Formula; Symmetry; Case; Method; Result; measured
lithium tin trichloride (LiSnCl3); No. 148; -; r²SCAN+rVV10; "density 3.12 g/cm3; energy above the lowest-energy combination of other phases 67 meV per atom; cohesive energy 3.32 eV atom⁻¹"; -
InAl2N3; P63mc; -; r²SCAN+rVV10; "shear elastic modulus 92 GPa; tensile modulus 236 GPa"; -
PtTi3N; No. 167; (10-14) slab; r2SCAN; surface energy 2.33 J/m^2; -
Sn4PbTe5; No. 139; -; G0W0 from r²SCAN; computed QP gap at the G0W0 level 0.43 eV; -
Ru3Co; No. 187; -; r2SCAN; "largest atomic magnetic moment 1.82 μB; μ0M 0.37 T; magnitude of the spin polarisation P at the Fermi energy 15 %; energy by which FM order is favored over the best competing order 22 meV per magnetic atom"; -
MoSc23Se24S24; No. 1; -; r2SCAN; "density 4.08 g/cm3; energy above the lowest-energy combination of other phases 91 meV per atom; cohesive energy 4.83 eV atom⁻¹"; -
rock salt lanthanum nitride; -; -; r²SCAN+rVV10; "density 6.86 g/cm3; cohesive energy 6.10 eV atom⁻¹"; density = 6.85 g/cm³, cohesive energy = 289 kcal/mol (six-coordinate structure)
La3SbSe6; No. 36; (110) slab; the study of adsorption in HSE06 (starting from r²SCAN+rVV10's structures); H adsorption energy (HSE06) 0.79 eV; -